Computed values

With hybrid DFT (HSE06), we obtain for Br<sub>3</sub>ClI<sub>2</sub>Rb<sub>2</sub>W (Fmm2) (uniaxial [100] strain of -0.5%) (remark: doubtful) a calculated smallest direct gap of 0.265 eV.
With DFT (r2SCAN), we obtain for B2NP (Pmn21) a bulk modulus of 229 GPa.